Computed values

According to DFT (r2SCAN), a Se-for-Cl substitution (Se_Cl) in VCsCl6 (No. 216) (1 in 24) (remark: doubtful: a label or description may not fit the structure that was computed) has an average distance from the impurity site to its closest neighbour of 2.205 Å.
At the DFT (r2SCAN) level, Cl substituting for F in Fr2CuF6 (Fm-3m) (1 in 24) shows an average distance from the impurity site to its closest neighbour of 2.170 Å and a per-atom volume change ΔV/V0 of 1.415 %.
According to DFT (PBEsol), a S-for-Br substitution (S_Br) (site 1 of 3) in InCsBr3 (No. 2) (1 in 18) (remark: doubtful: the cells may differ in a second way, such as a distortion that only some of them made, so their differences needn't come from the stated change) has an average distance from the impurity site to its closest neighbour of 2.424 Å.
According to r2SCAN+D3(BJ), a Ge-for-O substitution (Ge_O) in AgNCO (No. 11) (1 in 8) has an average distance from the impurity site to its closest neighbour of 1.926 Å and a per-atom volume change ΔV/V0 of 6.351 %.